Formula  Space group  Functional  Absorption cross section per particle volume (C_abs/V) for a small sphere immersed in water, 400 to 700 nm [μm²/μm³]  Absorption cross section per particle volume (C_abs/V) for a small sphere immersed in water, 700 to 1350 nm [μm²/μm³]
CaPt2In2  P21/m, no. 11  DFT (r2SCAN)  22  5.2